- BiSb₃Se₂Te₄ (space group Cm, monoclinic): PBE+D3(BJ) ΔEf -0.2 eV per atom
- Zn₄Te₃Se (space group P4̄3m, cubic): GGA-PBEsol ΔEf -0.5 eV per atom
- SnBiSbTe₄ (space group P2₁/m, monoclinic): GGA-PBE (remark: doubtful: it includes the strain energy of another functional's geometry) ΔEf -0.2 eV per atom
- Cd₃ZnSe₄ (space group Pc, monoclinic): GGA-PBEsol ΔEf -0.6 eV per atom
- MgCd₄Te₅ (space group I4̄m2, tetragonal): r²SCAN (remark: doubtful: it includes the strain energy of another functional's geometry) ΔEf -0.7 eV per atom
- HfZnO3 (space group R32): GGA-PBEsol ΔEf -2.7 eV per atom
- Au₃In (space group I4/mmm, tetragonal): revPBE (remark: doubtful: it includes the strain energy of another functional's geometry) ΔEf -0.1 eV per atom
- Co₃Tc (space group Pm3̄m, cubic): WC ΔEf 0.1 eV per atom
- YInSc₄Al₄N₁₀ (space group P1̄, triclinic): optB88-vdW (remark: doubtful: it includes the strain energy of another functional's geometry) ΔEf -1.6 eV per atom
- PdTe₂ (space group P3̄m1, trigonal): GGA-PBEsol ΔEf -0.4 eV per atom [measured: formation enthalpy = -75.75 kJ/mol (298.15 K, solution calorimetry)]
- Hf₃TiC₄ (space group R3̄m, rhombohedral): LDA ΔEf -1.0 eV per atom
- Ge₂Bi₂InGaSe₈, free-standing 2D crystal: optB88-vdW (remark: doubtful: it includes the strain energy of another functional's geometry) ΔEf -0.3 eV per atom
- Sn₂GeSi₂ (space group Imm2, orthorhombic): r2SCAN+SOC (remark: doubtful: it includes the strain energy of another functional's geometry) ΔEf 0.1 eV per atom
- GeSb₂Se₄ (space group R3m, rhombohedral), free-standing 2D crystal, 1-layer slab: revTPSS (remark: doubtful: it includes the strain energy of another functional's geometry) ΔEf -0.2 eV per atom
- Nb3CoNi7 (space group Cm): MACE-MPA-0 (machine-learned potential) ΔEf -0.2 eV per atom
- InGaAl₂Se₆ (space group R3, rhombohedral): GGA-PBEsol ΔEf -0.6 eV per atom